1. gaseous SF5Br⁻, doublet, anion of: bromopentafluorosulfur: ωB97X-D3(BJ) maximum bond angle θ(F-S-F) 173 deg